[HSE] Ag1 Al1 Te2 (No. 122), tin replacing tellurium (Sn_{Te}), 1/16 substitution: theoretical gap between the highest occupied and lowest unoccupied levels = 0.969 eV
[PBEsol+DMFT] Mn1 Nb2 Ru3 (No. 123): largest lasting magnetic moment of any d shell in the paramagnetic regime = 3.766 Bohr magnetons, largest instantaneous d-shell magnetic moment = 3.897 Bohr magnetons
[r2SCAN+rVV10] Ag2SnAsSe4 (P1), neutral Se vacancy (next to 3 Ag, 2 As and 1 Sn), 32-atom cell: electronic density of states near the Fermi level (within about 0.4 eV) = 0.267 states/eV per atom
[r²SCAN] Ca2 S4 Sn1 (No. 55): ΔEf = -1.60 eV atom⁻¹
[vdW-DF2] orthorhombic Cu2GeSe3, phosphorus replacing selenium (P_{Se}) (next to 3 Cu and 1 Ge), 1/15 substitution: electronic density of states near the Fermi level (within about 0.4 eV) = 0.248 states/eV per atom
[r²SCAN] ordered Sr0.5Ca0.5Mg2Al2N4 (No. 1): strong-absorption onset (α = 10 μm⁻¹) = 3.966 eV, reflectance at 589 nm = 15.16 %, index of refraction at 589 nm = 2.275, extinction coefficient at 589 nm = 0.000, index of refraction at 193 nm = 2.205, extinction coefficient at 193 nm = 1.079
[GGA-PBEsol] Ag6 Mg8 Sn1 (No. 148), (0001) facet, 11.2 Å slab (remark: doubtful): electronic density of states near the Fermi level (within about 0.2 eV) = 0.342 states/eV per atom
[SOGGA] In1 La2 Pt3 Si4 (No. 115), neutral platinum vacancy (V_{Pt}) (5-fold site), 30 atoms per supercell, pure elements as reference (remark: doubtful: it includes the strain energy of another functional's geometry): energy of formation = 2.83 eV
[EAM (force field)] Co1 Ni2 W1 (No. 139): lowest Γ-point phonon frequency excluding acoustic modes (imaginary reported as negative) = 121.7 cm^-1
[GGA-PBEsol] CaMgGa3 (I-4m2) (remark: without LO-TO splitting): maximum zone-center phonon frequency (no LO-TO splitting) = 263 cm^-1
[MACE-MPA-0 (machine-learned potential)] Hf2 Si1 (No. 140), palladium replacing silicon (Pd_{Si}), 1/8 substitution: substitution energy = 1.08 eV
[MACE-MPA-0 (machine-learned potential)] Ac1 Na2 Se4 Y1 (No. 10), neutral selenium vacancy (V_{Se}) (next to 2 Ac, 3 Na and 1 Y), 32 atoms per supercell, pure elements as reference: energy of formation = 3.98 eV